Simulation summary

1. single W adatom on Zn(1 ML, pseudomorphic)/Cu(111): r2SCAN+rVV10 (remark: this method missed its lab check on metal adatoms; functionals disagree on its spin; the added element's arrangement is assumed; one such structure, met by chance) adsorption energy referenced to the free atom, for the incorporated or reconstructed state -3.531 eV